First-principles data

Q: What does r2SCAN+rVV10 give for a vertical CdI$_2$/BiBrTe heterostructure of monolayers?
A: The interlayer adhesion energy is 10.11 meV/Å², the separation between the two sheets is 3.786 angstrom and the interface dipole Δ is -0.053 eV.

Task: estimate the r2SCAN+rVV10 with HSE06 band edges result for Tm$_2$O$_2$S(0001) covered by hexagonal BN(0001) (remark: 4f levels left out).
Answer: hole barrier from BN into Tm$_2$O$_2$S -0.85 eV and electron barrier from Tm$_2$O$_2$S into BN 0.54 eV

Q: What does r2SCAN with HSE06 band edges give for amorphous ZrO$_2$ with a largely disordered Sr$_3$Cr metal gate, with 2 interfacial O atoms per nm² (remark: a learned potential made the glass; doubtful)?
A: The hole Schottky barrier is 4.418 eV.

Task: estimate the r²SCAN result for the 4H-SiC(000$\bar{1}$)–YAu interface.
Answer: specific interface energy γ$_i$ 1.16 J/m2

Task: estimate the dielectric-dependent PBE0 result for amorphous Al0.7Ta0.3O1.54N0.17 on Si (remark: a learned potential made the glass; this method failed its lab check).
Answer: calculated energy gap of the insulator 6.074 eV

Q: What does r2SCAN+rVV10 give for P-6m2 TaN(10-10) on Cmcm SnSe(010) (remark: this method failed a lab check: work of separation)?
A: The work of separation is 0.90 J/m2.

Q: What does dielectric-dependent PBE0 give for amorphous Al2Zr2O7 on monolayer MoTe2 (remark: a learned potential made the glass; this method failed its lab check)?
A: The calculated energy gap of the insulator is 6.333 eV.

Task: estimate the r2SCAN+rVV10 result for Ti$_4$O$_5$(001) on top of Tm(10$\bar{1}$1).
Answer: work of separation 2.24 J/m2, minimum distance across the interface d$_{min}$ 2.18 angstrom and work function of Ti$_4$O$_5$ minus that of Tm -1.29 eV

Task: estimate the dielectric-dependent PBE0 result for amorphous B0.7Ga0.3O1.29N0.14 on GaAs (remark: a learned potential made the glass; this method failed its lab check).
Answer: calculated energy gap of the insulator 7.156 eV

Task: estimate the r2SCAN+rVV10 result for the Cu(110)/ML PbI$_2$ junction.
Answer: work of adhesion W$_{adh}$ for rigid separation 0.509 J/m2, sheet-to-surface distance 2.527 angstrom, contact work function 4.451 eV and ΔE$_{vac}$ on adding the sheet -0.578 eV

Task: estimate the r2SCAN+rVV10 with HSE06 band edges result for Ag(111) on Ta2O5(100) (B-type pentoxide structure).
Answer: electron Schottky barrier 0.47 eV

Task: estimate the r2SCAN with HSE06 band edges result for the AlN(10$\bar{1}$0)–PdCu$_3$ interface (remark: this method failed its lab check).
Answer: electron Schottky barrier 3.26 eV and hole Schottky barrier 2.34 eV